ωB97M-V/C-PCM//B3LYP-D4 gives Si–O bond cleavage in SiF3-OSi(OH)3 (a cluster model of SiO2) by OH⁻ in aqueous solution (associative pathway, 6 additional explicit waters, etchant concentration 1 mol/L) (remark: this method missed its lab check; no saddle was found, so a constrained structure stands in for it; in ωB97M-V/SMD it lies below a neighboring minimum, so is no barrier from that side) a ΔG(TS6, Si–O cleavage) vs. separated reactants at 25 °C of -44.7 kJ mol⁻¹.